Computed values

HSE06+D3(BJ) run on CClN [Pmmn] finished: calculated direct band gap = 7.244 eV
HSE06 hybrid DFT run on YI₃, two-dimensional structure, on the lattice of NpI3 finished: calculated direct band gap = 2.938 eV, hole effective mass (harmonic mean over directions) = 0.644 m_e
WC run on B2 NiMn [Pm-3m] finished: net magnetization = 2.1 μ_B/atom
PBEsol+D3(BJ) run on ordered GaP₀.₅As₀.₅ [P-3m1] finished: electronic density of states near the Fermi level (within about 0.4 eV) = 0.384 states/eV per atom
DFT (PBEsol) run on MgGeO₃ [Pbca], -2.25% biaxial strain in the (001) plane (remark: doubtful) finished: hole effective mass (harmonic mean over directions) = 6.390 m_e
r2SCAN meta-GGA run on NiAuPd₃Ga [P-6m2] finished: theoretical density = 12.05 g/cm³, mean nearest-neighbour (NN) spacing = 2.558 Å, unit-cell edge length a = 4.408 Å, unit-cell parameter c = 5.281 Å, ⟨d⟩ from the Ga site to its 11 NNs = 2.731 Å
r2SCAN meta-GGA run on Fe2Pd8Pt [C2/m] finished: ⟨d⟩ from the Pt site to its 12 NNs = 2.789 Å
r2SCAN meta-GGA run on Ni3In2 [P-3m1] finished: volume per atom = 15 Å³/atom